B2GP-PLYP-D3(BJ)//ωB97X-D3(BJ) predicts that the gas-phase electron-impact dissociative ionization e + BCl(NH₂)₂ → B(NH₂)₂⁺ + Cl + 2e (remark: not checked against measurements) has a minimum energy thermochemically required for the reaction at 0 K of 11.01 eV.